| Formula | Symmetry | Case | Functional | Length of lattice vector a [angstrom] | Lattice constant c [angstrom] | Average distance from the impurity site to the 4 nearest atoms [angstrom] | Volume change per atom [%] |
|---|---|---|---|---|---|---|---|
| InSb | P3m1, No. 156 | Mn on the In site, site fraction 1/18 | DFT-r2SCAN | 4.603 | 7.601 | 2.720 | -0.982 |